{"compound": "NbSeCl", "space_group": "P21/m", "method": "r2SCAN+rVV10", "cell volume per atom [Å3/atom]": 22}
{"compound": "Sr3YFe4O12", "space_group": "Amm2", "method": "r2SCAN+U", "cell volume per atom [Å3/atom]": 12}